{"compound": "SiC* on Al-terminated RuAl(100)", "method": "rev-vdW-DF2", "net Bader charge on the adsorbate [e]": -2.34, "work function change on adsorption (one adsorbate per 1.07 nm²) [eV]": 0.46, "highest harmonic wavenumber of the adsorbate [cm-1]": 793}
{"compound": "dissociation of adsorbed Ta(HI)NI to adsorbed TaNI and HI on N-terminated ε-TaN(10-11)", "method": "harmonic transition-state theory on r2SCAN+rVV10//rev-vdW-DF2", "remark": "the same calculation in rev-vdW-DF2 missed its lab check on barriers", "log10 of the forward rate constant in s⁻¹ (200 °C)": 6.8, "log10 of the forward rate constant in s⁻¹ (300 °C)": 7.7, "log10 of the forward rate constant in s⁻¹ (400 °C)": 8.4, "log10 of the backward rate constant in s⁻¹ (300 °C, per site at unit coverages)": 6.1}
{"compound": "inward diffusion of C at the Si-terminated C54-TiSi2(111) surface", "system": "axes a < b < c, 1.5 C atoms/nm², from its most stable site up to 2.15 Å deep to that 2.15 to 4.3 Å deep", "method": "r2SCAN+rVV10 on rescaled rev-vdW-DF2 geometries", "remark": "not checked against measurements; the clean surface is partly reconstructed; a host atom moved far off its site", "overall barrier (without zero-point energy) [eV]": 1.04}
{"compound": "an O vacancy holding two H in amorphous In-Ga-Zn oxide (In:Ga:Zn = 1:2:1)", "system": "mean over sites", "method": "DD-PBE0 + transition-state theory with r2SCAN prefactors", "remark": "a learned potential made the glass; not checked against measurements; a larger cell would probably lower r2SCAN's barrier at some sites", "log10 of the lowest-barrier hop's rate per second (charge 0, from two H on metals to H2, at 100 °C)": -4.2, "log10 of the lowest-barrier hop's rate per second (charge 0, from two H on metals to H2, at 250 °C)": 0.7, "log10 of the lowest-barrier hop's rate per second (charge 0, from two H on metals to H2, at 400 °C)": 3.4}
{"compound": "COH* → OH* + C* on Si-terminated Mo₅Si₃(110)", "method": "harmonic transition-state theory on optB88-vdW//rev-vdW-DF2", "remark": "the same calculation in rev-vdW-DF2 missed its lab check on barriers", "log10 of the forward rate constant in s⁻¹ (200 °C)": 0.4, "log10 of the forward rate constant in s⁻¹ (300 °C)": 2.5, "log10 of the forward rate constant in s⁻¹ (400 °C)": 4.0, "log10 of the backward rate constant in s⁻¹ (300 °C, per site at unit coverages)": 0.0}
{"compound": "bixbyite Sc₂O₃", "system": "missing Sc atom, most stable configuration of each charge state", "method": "HSE06", "remark": "not checked against measurements", "relaxation volume (charge 0) [Å³]": 4.1}
{"compound": "single gas-phase pair of neutral F and Sr atoms", "system": "spin treatment: unrestricted, state: lowest found", "method": "scalar-relativistic r2SCAN", "expectation value of S² (0.45 Å apart)": 0.76, "expectation value of S² (0.5 Å apart)": 0.76, "expectation value of S² (0.6 Å apart)": 0.76, "expectation value of S² (0.7 Å apart)": 0.76, "expectation value of S² (0.8 Å apart)": 0.76, "expectation value of S² (0.9 Å apart)": 0.76}
{"compound": "NiSi", "space_group": "Pnma", "system": "N trapped at a vacancy of Si, N next to 2 Si and 2 Ni, one Ni atom moved from its own site to a site of Si", "method": "PBEsol on rescaled r2SCAN geometries", "remark": "not checked against measurements", "binding energy of interstitial N to the vacancy (positive if they attract, without zero-point energy) [eV]": 0.80, "binding energy of interstitial N to the vacancy (positive if they attract, with zero-point energy from r2SCAN) [eV]": 0.79}
{"compound": "native oxide of molybdenum, modeled as amorphous MoO₃ with 4.1 OH per nm²", "system": "reaction O-H* + MoCl5 → O-MoCl4* + HCl at a full inhibitor layer of aniline (bound by aniline + OH* → C6H6N* + H2O; 2.7 per nm²), less one molecule per cell,, 1.46 nm² supercell", "method": "optB88-vdW//r2SCAN+rVV10", "remark": "not checked against measurements; one patch of a glass that a learned potential made; the separated products may be too high", "reaction energy (from the separated reactants to the separated products) [eV]": -0.71}
{"compound": "hydroxylated α-Al₂O₃(0001) slab carrying 15.3 bridging OH groups per square nanometer of surface", "system": "C atom (in C13H17HfO; bonded to 3 H and C; C-C 1.50 Å) of the adsorbed product of the step O-H* + Hf(MeCp)2Me(OMe) → O-Hf(MeCp)2(OMe)* + CH4, 0.73 nm⁻² coverage", "method": "r2SCAN ΔSCF on r2SCAN+rVV10 geometries", "remark": "its lab check passed, but had no case like this; the product may have lower forms", "core-level C 1s binding energy (from the vacuum level of the adsorbate-free surface, calibrated to one measured line) [eV]": 289.26}
{"compound": "amorphous InGaZnO_x (In/Ga/Zn molar ratio 2/1/1)", "system": "O atom (bonded to 3 In and 1 Zn; 3.36 Å from the defect) at an O vacancy (charge +2; the missing O was bonded to 3 In and 1 Zn; nearest metals In at 2.2 Å, In at 2.6 Å, Zn at 2.7 Å, In at 2.7 Å and In at 3.3 Å)", "method": "r²SCAN", "remark": "such values missed their lab check; a learned potential made the glass; includes a lasting rearrangement of the glass", "quadrupole coupling C_Q of ¹⁷O [MHz]": 2.69, "field-gradient asymmetry η": 0.34}
{"compound": "HfSiO4", "space_group": "I41/amd", "system": "Si on Hf's site, charge +2, spin 1, about C1 symmetry, nucleus: Si with 4 O at 1.60 to 1.72 Å, 1.72 Å from the atom with the most spin", "method": "r2SCAN on HSE06 geometries", "remark": "a lower, rearranged state exists; the isotropic part lacks core polarization", "isotropic ²⁹Si hyperfine coupling a [MHz]": 15.3, "axial ²⁹Si hyperfine coupling b (A∥ = a + 2b) [MHz]": -0.39}
{"compound": "single gas-phase pair of neutral Mg and Cs atoms", "system": "most stable electronic state found", "method": "scalar-relativistic r2SCAN", "energy of the next electron configuration found above the lowest (2 Å apart) [eV]": 0.42, "energy of the next electron configuration found above the lowest (2.2 Å apart) [eV]": 0.59, "energy of the next electron configuration found above the lowest (2.4 Å apart) [eV]": 0.57, "energy of the next electron configuration found above the lowest (2.6 Å apart) [eV]": 0.43, "energy of the next electron configuration found above the lowest (2.8 Å apart) [eV]": 0.27, "energy of the next electron configuration found above the lowest (3 Å apart) [eV]": 0.10}
{"compound": "amorphous InGaZnO4 of low density (5.53 g/cm³)", "system": "Ga atom (bonded to 4 O; 3.58 Å from the defect) at an O vacancy (charge +2; the missing O was bonded to 1 In, 1 Ga and 1 Zn; nearest metals Ga at 2.0 Å, Zn at 2.1 Å, In at 2.3 Å, Ga at 2.6 Å and Ga at 3.3 Å)", "method": "r²SCAN", "remark": "such values missed their lab check; a learned potential made the glass; includes a lasting rearrangement of the glass", "quadrupole coupling C_Q of ⁷¹Ga [MHz]": 22.1, "field-gradient asymmetry η": 0.29}
{"compound": "AcBbA BcCaB-stacked bilayer Ga₂Se₃ (α-In₂Se₃ structure) with the tetrahedral sides facing each other", "system": "stacking written from the bottom layer up, anion sites capitalized", "method": "HSE06 on r2SCAN+rVV10 geometries", "remark": "not checked against measurements", "computed band gap [eV]": 1.66}
{"compound": "hydroxylated monoclinic HfO₂(-111) with terminal and bridging OH densities of 2.3 and 2.3 nm⁻² respectively", "system": "band of the bend of OH bonded to two Hf (the 3rd highest in wavenumber of 5 such; one mode per cell) at the reacting site after the step O-H* + HfBr4 → O-HfBr3* + HBr, cell area 1.3 nm²", "method": "GGA-PBEsol", "remark": "such values missed their lab check in r2SCAN+rVV10; the product may have lower forms", "harmonic wavenumber [cm-1]": 738}